Calculated properties

AgCuS(010) surface [Cmcm, #63], 13.5 Å thick; HSE06; ionization potential (IP): 5.5 eV
Ti2AlSi2Ge [C2]; PBEsol; DOS within ~0.4 eV of E_F: 0.550 states/eV per atom; ΔE_mix vs. Fdd2 TiSiGe and Fdd2 TiAlSi: -8.234 meV per atom